First-principles data

* SrAl$_2$Se$_4$ in I422, tetragonal: HSEsol calculated E$_g$ 4.0 eV